Simulation summary

Q: What does ωB97M-V/SMD//B3LYP-D4 with no outer waters give for aqueous [BiF5]²⁻ (distorted square pyramidal, singlet)?
A: The smallest Wiberg bond order among the Bi–F bonds is 0.35 and the WBI_max(Bi–F) is 0.47.